Crystal, Symmetry, System, Functional, Interatomic distance of the most elongated Si-N neighbor pair at 0% strain in tension [Å], Interatomic distance of the most elongated Si-N neighbor pair at 1% strain in tension [Å], Interatomic distance of the most elongated Si-N neighbor pair at 2.5% strain in tension [Å], Interatomic distance of the most elongated Si-N neighbor pair at 5% strain in tension [Å], Interatomic distance of the most elongated Si-N neighbor pair at 7.5% strain in tension [Å], Interatomic distance of the most elongated Si-N neighbor pair at 10% strain in tension [Å]
Si3N4 (silicon nitride), No. 176, "isostructural with β-Si3N4, [0001] tensile strain under uniaxial stress conditions", DFT-r2SCAN, 1.735, 1.743, 1.754, 1.775, 1.796, 1.819